## clean (101)-oriented anatase-type TiO₂ surface, Si atom (bonded to 4 F, and to O of the surface) of intact adsorbed SiF4, coverage 0.86 per nm²
r2SCAN ΔSCF on r2SCAN+rVV10 geometries results
remark: not checked against measurements; at best metastable, as a reacted form is lower
Si 2p3/2 binding energy shift relative to Si bonded to 4 F in gas-phase SiF₄: -2.67 eV
initial-state contribution to the Si 2p3/2 core-level shift relative to Si bonded to 4 F in gas-phase SiF₄: -0.55 eV
Si 2p3/2 core-level shift minus its initial-state part, relative to Si bonded to 4 F in gas-phase SiF₄: -2.12 eV

## surface reaction Rh(CH₂CHCH₂)(CO)_ads → Rh(CO)_ads + CH₂CHCH₂_ads over Rh(100)
rev-vdW-DF2 results
remark: this method puts whole depositions too far uphill
reaction energy relative to isolated adsorbed species, without coadsorbate interactions: 0.01 eV